First-principles data

| Compound | Symmetry | Case | Theory | Remark | Result |
|---|---|---|---|---|---|
| LaIrSi3 | I4mm, tetragonal | neutral Ir vacancy (VIr), 45-atom supercell | PBEsol | - | electronic DOS in a window of about ±0.4 eV centered on the Fermi energy 0.331 states/eV per atom |
| BaMg14Ga | Amm2, orthorhombic | Cd substitutional on Mg (CdMg) (site 1 of 7), 1-in-28 replacement | LDA | - | electronic DOS in a window of about ±0.4 eV centered on the Fermi energy 0.469 states/eV per atom |
| Mg2LaNi | Cmcm | - | PBEsol | - | electronic DOS in a window of about ±0.4 eV centered on the Fermi energy 0.616 states/eV per atom |
| FeCoB2 | P21/m, monoclinic | - | PBE | - | electronic DOS in a window of about ±0.4 eV centered on the Fermi energy 0.654 states/eV per atom; DOS spin polarization near EF -52.05 %; maximum atom-resolved spin moment 1.131 μB |
| CoSn2 | I4/mcm, tetragonal | neutral Sn vacancy (VSn), 24-atom supercell | PBEsol | - | electronic DOS in a window of about ±0.4 eV centered on the Fermi energy 0.671 states/eV per atom |
| TaNbC2 | R-3m | neutral Nb-on-Ta antisite, 28-atom cell | PW91 | - | electronic DOS in a window of about ±0.4 eV centered on the Fermi energy 0.333 states/eV per atom |
| TaW3S8 | Pmm2, orthorhombic | neutral S vacancy (VS) (site 4 of 4), 24-atom supercell | GFN1-xTB (tight binding) | - | electronic DOS in a window of about ±0.4 eV centered on the Fermi energy 0.257 states/eV per atom |
| Ta10Ge3Si3 | Fmm2 | - | AM05 | - | electronic DOS in a window of about ±0.4 eV centered on the Fermi energy 0.373 states/eV per atom |
| Ni2GaAl | Fm-3m, cubic | Pb substitutional on Al (PbAl), 1-in-8 replacement | PBEsol | - | electronic DOS in a window of about ±0.4 eV centered on the Fermi energy 0.460 states/eV per atom |
| NbMo3S8 | Pmm2, orthorhombic | P substitutional on S (PS) (site 1 of 4), 1-in-16 replacement | LDA | - | electronic DOS in a window of about ±0.4 eV centered on the Fermi energy 0.296 states/eV per atom |
| Zr2CrB2 | P4/mbm | - | r2SCAN | not the ground state | electronic DOS in a window of about ±0.4 eV centered on the Fermi energy 0.577 states/eV per atom; DOS spin polarization near EF -57.16 %; maximum atom-resolved spin moment 1.941 μB |
| B3N2P | P3m1, trigonal | S substitutional on N (SN) (site 2 of 2), 1-in-8 replacement | revTPSS | - | electronic DOS in a window of about ±0.4 eV centered on the Fermi energy 0.091 states/eV per atom |
| HfTiSe2Te2 | P3m1, trigonal | - | LDA | - | electronic DOS in a window of about ±0.4 eV centered on the Fermi energy 0.351 states/eV per atom |
| Hf2TiCN2 | Imm2, orthorhombic | neutral B interstitial (B_i), 30-atom supercell | PBE | - | electronic DOS in a window of about ±0.4 eV centered on the Fermi energy 0.317 states/eV per atom |
| BaMg4Y | P-6m2, hexagonal | - | r2SCAN | - | electronic DOS in a window of about ±0.4 eV centered on the Fermi energy 0.826 states/eV per atom |
| HfTa4C5 | C2/m, monoclinic | neutral O interstitial (O_i), 30-atom supercell | PBEsol | - | electronic DOS in a window of about ±0.4 eV centered on the Fermi energy 0.271 states/eV per atom |